First-principles data

HSE06 predicts that BrClK2 (C2/m) (shear strain of +2.25% between the [100] and [010] directions) has a theoretical min. direct gap of 5.840 eV.

PBEsol predicts that CdS6Sb2Ti (R3) has a CBM effective mass of 0.57 m_e.